DFT results

bare Pt(111) slab, Pt atom (in C9H15Pt; bonded to 8 C) of the adsorbed product of the step Pt(MeCp)Me3 → C9H15Pt* + H* (Pt(MeCp)Me3 dissociates at a C-H bond of the ring's methyl), 0.94 nm⁻² coverage by r2SCAN on r2SCAN+rVV10 geometries (remark: the program warned about the relaxation's electronic state; the product may have lower forms; a charge-transfer final state, so the main line may lie higher) -> q$_{Bader}$(Pt) with the core hole (hole charge included) 0.42 e, Bader electrons gained by the adsorbate upon core-hole creation (overestimates the charge transfer) 0.90
substitutional platinum on an tungsten site in a-Ta$_{40}$W$_{35}$Si$_{25}$, averaged over sites by r2SCAN (remark: a learned potential made the glass) -> electrons lost by Pt according to Bader charge analysis -1.60 e, Bader region volume of the Pt atom 20.5 Å3, magnetic moment of the platinum atom, m(Pt) 0 μB, first-neighbour distance of the Pt atom 2.42 Å
dinickel silicide (Ni$_2$Si) (space group #62), added Pt atom, in a Ni site, the original Ni pushed off it by r2SCAN -> QTAIM atomic charge q(Pt) -0.95 e, Pt site moment, m(Pt) 0 μB, relaxation volume 23.4 Å3, d$_{min}$(Pt-Si) 2.41 Å, d$_{min}$(Pt-Ni) 2.65 Å
an extra Pt atom in amorphous Hf41Si11N48, relaxed from the largest voids, mean over sites by r2SCAN (remark: a learned potential made the glass) -> net atomic charge of Pt from Bader analysis, saddle point of the easiest hop -1.39 e, volume assigned to platinum by Bader partitioning at the transition state of the lowest-activation-energy hop 27.1 Å3, magnetic moment of Pt at the saddle point of the lowest-barrier hop 0 μB, NN distance of Pt (saddle point, lowest-barrier hop) 2.31 Å
MoP (space group P-6m2), Pt migration by the vacancy mechanism, on P's site, paired with a vacancy of P by r2SCAN -> Bader atomic charge of platinum in the transition-state configuration -0.94 e, transition-state platinum magnetic moment 0 μB, saddle-point relaxation volume 4.0 Å3, closest Pt-Mo contact in the saddle-point configuration 2.54 Å, closest Pt-P contact in the saddle-point configuration 3.14 Å